C on La's site in hexagonal La2O3 in P-3m1 (net spin 1 μB at charge -2 and 2 μB at charge -3, in a metastable form at charge -3) was studied in HISS (remark: it has rearranged away from the named sites; one charge is never the lowest (negative U); the same atoms are lower as another defect; such values missed their lab check), where its relaxation energy in charge state -2, from the equilibrium geometry of charge state -3 equals 1.09 eV, its mean number of phonons emitted (Huang–Rhys factor) on relaxing in charge state -2 from the charge -3 geometry equals 37, its effective phonon energy ħΩ in charge state -2, along the -2/-3 configuration coordinate equals 24 meV and its effective phonon energy ħΩ in charge state -3, along the -2/-3 configuration coordinate equals 24 meV.
Within r2SCAN, a nitrogen interstitial (N(i)) in ordered Hf0.5Zr0.5O2 in Pc (total magnetization (μB): 1 for q = 0, 0 for q = -1) (remark: such values missed their lab check) is found to have a relaxation energy in charge state 0, from the equilibrium geometry of charge state -1 of 1.53 eV and a relaxation energy in charge state -1, from the equilibrium geometry of charge state 0 of 1.59 eV.
The zinc vacancy (V(Zn)) in zinc-blende ZnS in F-43m (total magnetization (μB): 1 for q = +1, 0 for q = 0) was studied in r2SCAN (remark: the spin is unsure; one charge would lose its carrier to a band; from an extrapolated curve; such values missed their lab check), where its relaxation energy in charge state +1, from the equilibrium geometry of charge state 0 equals 0.13 eV and its mean number of phonons emitted (Huang–Rhys factor) on relaxing in charge state +1 from the charge 0 geometry equals 5.5.
Within HSE06, S on O's site next to a vacancy of Ga in β-Ga2O3 in C2/m (on the Ga site with 4 O neighbours at a mean 1.84 Å and the O site with 3 Ga neighbours at a mean 1.91 Å, net spin 0 μB at charge -1 and 1 μB at charge -2, in a metastable form at charge -1) (remark: the same atoms are lower as another defect; a lower electronic state was found; one charge is never the lowest (negative U); such values missed their lab check) is found to have a relaxation energy in charge state -1, from the equilibrium geometry of charge state -2 of 2.18 eV.
Within HISS, the hydrogen-tungsten pair (H(i)–W(Hf)) in monoclinic hafnia (net magnetization 2 μB (q = +1), 1 μB (q = 0), metastable geometry for q = +1) (remark: such values missed their lab check) is found to have a relaxation energy in charge state +1, from the equilibrium geometry of charge state 0 of 3.40 eV and a relaxation energy in charge state 0, from the equilibrium geometry of charge state +1 of 2.40 eV.
Within DD-r2SCAN, Rh on Si's site in 3C-SiC in F-43m (net spin 0 μB at charge +1 and 1 μB at charge 0) (remark: such values missed their lab check) is found to have a relaxation energy in charge state +1, from the equilibrium geometry of charge state 0 of 0.31 eV, a mean number of phonons emitted (Huang–Rhys factor) on relaxing in charge state +1 from the charge 0 geometry of 4.5, an effective phonon energy ħΩ in charge state +1, along the +1/0 configuration coordinate of 60 meV, a relaxation energy in charge state 0, from the equilibrium geometry of charge state +1 of 0.30 eV, a mean number of phonons emitted (Huang–Rhys factor) on relaxing in charge state 0 from the charge +1 geometry of 4.2 and an effective phonon energy ħΩ in charge state 0, along the +1/0 configuration coordinate of 63 meV.
Within DD-r2SCAN, the tin-selenium pair (Sn(Si)–Se(Si)) in diamond cubic silicon in Fd-3m (total magnetization (μB): 0 for q = +2, 1 for q = +1) (remark: such values missed their lab check) is found to have a relaxation energy in charge state +2, from the equilibrium geometry of charge state +1 of 0.04 eV, a mean number of phonons emitted (Huang–Rhys factor) on relaxing in charge state +2 from the charge +1 geometry of 1.8, an effective phonon energy ħΩ in charge state +2, along the +2/+1 configuration coordinate of 22 meV, a relaxation energy in charge state +1, from the equilibrium geometry of charge state +2 of 0.04 eV, a mean number of phonons emitted (Huang–Rhys factor) on relaxing in charge state +1 from the charge +2 geometry of 1.7 and an effective phonon energy ħΩ in charge state +1, along the +2/+1 configuration coordinate of 21 meV.
Within DD-r2SCAN, the vacancy-iron pair (V(N)–Fe(Ga)) in wurtzite gallium nitride (total magnetization (μB): 5 for q = +1, 4 for q = 0) (remark: such values missed their lab check) is found to have a relaxation energy in charge state +1, from the equilibrium geometry of charge state 0 of 0.55 eV, a mean number of phonons emitted (Huang–Rhys factor) on relaxing in charge state +1 from the charge 0 geometry of 13, an effective phonon energy ħΩ in charge state +1, along the +1/0 configuration coordinate of 35 meV, a relaxation energy in charge state 0, from the equilibrium geometry of charge state +1 of 0.54 eV, a mean number of phonons emitted (Huang–Rhys factor) on relaxing in charge state 0 from the charge +1 geometry of 14 and an effective phonon energy ħΩ in charge state 0, along the +1/0 configuration coordinate of 33 meV.
The oxygen-tin pair (O(i)–Sn(In)) in IGZO in P2/m (cation-ordered structure, In site coordinated by 6 O, average distance 2.19 Å, total magnetic moment 1 μB for q = 0 and 0 μB for q = -1) was studied in r2SCAN (remark: one charge is never the lowest (negative U); a lower electronic state was found; it has rearranged away from the named sites; the pair isn't bound at some charges; such values missed their lab check), where its relaxation energy in charge state 0, from the equilibrium geometry of charge state -1 equals 0.77 eV and its relaxation energy in charge state -1, from the equilibrium geometry of charge state 0 equals 1.73 eV.
Nitrogen at the oxygen position (N(O)) in α-aluminum oxide in R-3c (total magnetization (μB): 0 for q = +1, 1 for q = 0) was studied in HISS (remark: the spin is unsure; a lower electronic state was found; such values missed their lab check), where its relaxation energy in charge state +1, from the equilibrium geometry of charge state 0 equals 2.24 eV and its relaxation energy in charge state 0, from the equilibrium geometry of charge state +1 equals 5.73 eV.
Ca on Al's site next to a vacancy of Al in wurtzite AlN in P63mc (net spin 1 μB at charge -1 and 2 μB at charge -2, in a metastable form at charge -2) was studied in HISS (remark: the pair isn't bound at some charges; such values missed their lab check), where its relaxation energy in charge state -1, from the equilibrium geometry of charge state -2 equals 1.34 eV, its mean number of phonons emitted (Huang–Rhys factor) on relaxing in charge state -1 from the charge -2 geometry equals 27, its effective phonon energy ħΩ in charge state -1, along the -1/-2 configuration coordinate equals 45 meV, its relaxation energy in charge state -2, from the equilibrium geometry of charge state -1 equals 1.33 eV, its mean number of phonons emitted (Huang–Rhys factor) on relaxing in charge state -2 from the charge -1 geometry equals 26 and its effective phonon energy ħΩ in charge state -2, along the -1/-2 configuration coordinate equals 47 meV.
Within HSE06, the hydrogen-carbon pair (H(i)–C(N)) in β-silicon nitride in P63/m (N site in a shell of 3 Si, mean radius 1.74 Å, charge states -1 and -2 with net moments of 1 μB and 0 μB respectively, the -2 state being metastable) (remark: one charge is never the lowest (negative U); the pair isn't bound at some charges; such values missed their lab check) is found to have a relaxation energy in charge state -1, from the equilibrium geometry of charge state -2 of 1.91 eV, a mean number of phonons emitted (Huang–Rhys factor) on relaxing in charge state -1 from the charge -2 geometry of 40, an effective phonon energy ħΩ in charge state -1, along the -1/-2 configuration coordinate of 44 meV, a relaxation energy in charge state -2, from the equilibrium geometry of charge state -1 of 1.40 eV, a mean number of phonons emitted (Huang–Rhys factor) on relaxing in charge state -2 from the charge -1 geometry of 24 and an effective phonon energy ħΩ in charge state -2, along the -1/-2 configuration coordinate of 52 meV.
Zirconium at the yttrium position (Zr(Y)) in cubic yttria in Ia-3 (Y site in a shell of 6 O, mean radius 2.28 Å, charge states 0 and -1 with net moments of 1 μB and 0 μB respectively, the 0 state being metastable) was studied in HSE06 (remark: such values missed their lab check), where its relaxation energy in charge state 0, from the equilibrium geometry of charge state -1 equals 1.16 eV, its mean number of phonons emitted (Huang–Rhys factor) on relaxing in charge state 0 from the charge -1 geometry equals 33, its effective phonon energy ħΩ in charge state 0, along the 0/-1 configuration coordinate equals 30 meV, its relaxation energy in charge state -1, from the equilibrium geometry of charge state 0 equals 0.96 eV, its mean number of phonons emitted (Huang–Rhys factor) on relaxing in charge state -1 from the charge 0 geometry equals 30 and its effective phonon energy ħΩ in charge state -1, along the 0/-1 configuration coordinate equals 26 meV.
The gallium vacancy (V(Ga)) in 3C-gallium phosphide (total magnetization (μB): 1 for q = -2, 0 for q = -3) was studied in HISS (remark: such values missed their lab check), where its relaxation energy in charge state -2, from the equilibrium geometry of charge state -3 equals 0.31 eV, its mean number of phonons emitted (Huang–Rhys factor) on relaxing in charge state -2 from the charge -3 geometry equals 16, its effective phonon energy ħΩ in charge state -2, along the -2/-3 configuration coordinate equals 18 meV, its relaxation energy in charge state -3, from the equilibrium geometry of charge state -2 equals 0.36 eV, its mean number of phonons emitted (Huang–Rhys factor) on relaxing in charge state -3 from the charge -2 geometry equals 19 and its effective phonon energy ħΩ in charge state -3, along the -2/-3 configuration coordinate equals 19 meV.
A zirconium interstitial (Zr(i)) in monoclinic zirconium dioxide (total magnetization (μB): 1 for q = +3, 0 for q = +2) was studied in r2SCAN (remark: such values missed their lab check), where its relaxation energy in charge state +3, from the equilibrium geometry of charge state +2 equals 0.74 eV, its mean number of phonons emitted (Huang–Rhys factor) on relaxing in charge state +3 from the charge +2 geometry equals 19, its effective phonon energy ħΩ in charge state +3, along the +3/+2 configuration coordinate equals 30 meV, its relaxation energy in charge state +2, from the equilibrium geometry of charge state +3 equals 0.65 eV, its mean number of phonons emitted (Huang–Rhys factor) on relaxing in charge state +2 from the charge +3 geometry equals 17 and its effective phonon energy ħΩ in charge state +2, along the +3/+2 configuration coordinate equals 28 meV.
As on Ga's site next to a vacancy of Ga in zinc-blende GaAs in F-43m (net spin 0 μB at charge -1 and 1 μB at charge -2) was studied in HISS (remark: such values missed their lab check), where its relaxation energy in charge state -1, from the equilibrium geometry of charge state -2 equals 0.19 eV, its mean number of phonons emitted (Huang–Rhys factor) on relaxing in charge state -1 from the charge -2 geometry equals 10, its effective phonon energy ħΩ in charge state -1, along the -1/-2 configuration coordinate equals 18 meV, its relaxation energy in charge state -2, from the equilibrium geometry of charge state -1 equals 0.18 eV, its mean number of phonons emitted (Huang–Rhys factor) on relaxing in charge state -2 from the charge -1 geometry equals 10 and its effective phonon energy ħΩ in charge state -2, along the -1/-2 configuration coordinate equals 17 meV.
The fluorine-carbon pair (F(i)–C(Si)) in α-quartz silica in P3221 (total magnetization (μB): 1 for q = -2, 0 for q = -3) was studied in HISS (remark: it has rearranged away from the named sites; a lower electronic state was found; the pair isn't bound at some charges; an unsure charge correction; such values missed their lab check), where its relaxation energy in charge state -2, from the equilibrium geometry of charge state -3 equals 3.89 eV and its relaxation energy in charge state -3, from the equilibrium geometry of charge state -2 equals 3.47 eV.
Calcium at the tin position (Ca(Sn)) in rutile tin dioxide in P42/mnm (total magnetization (μB): 2 for q = 0, 1 for q = -1) was studied in HSE06 (remark: from an extrapolated curve; such values missed their lab check), where its relaxation energy in charge state 0, from the equilibrium geometry of charge state -1 equals 1.02 eV and its mean number of phonons emitted (Huang–Rhys factor) on relaxing in charge state 0 from the charge -1 geometry equals 31.
Niobium at the germanium position (Nb(Ge)) in ordered GeSe0.25S0.75 in P-1 (ordered compound, not a random alloy, Wyckoff site 2i, 3 × S at d_avg = 2.44 Å) was studied in DD-RSH-CAM (remark: unreliable, as a larger cell changes the relaxation energy greatly), where its reorganisation energy λ for electron capture by a centre of charge +1 equals 0.42 eV and its mean phonon energy of the q → q − 1 electron-capture transition with q = +1 equals 19 meV.
Zinc at the hafnium position (Zn(Hf)) in hafnon (hafnium silicate) (total magnetization (μB): 2 for q = +2, 1 for q = +1) was studied in HISS (remark: the same atoms are lower as another defect; from an extrapolated curve; such values missed their lab check), where its relaxation energy in charge state +2, from the equilibrium geometry of charge state +1 equals 1.32 eV and its mean number of phonons emitted (Huang–Rhys factor) on relaxing in charge state +2 from the charge +1 geometry equals 37.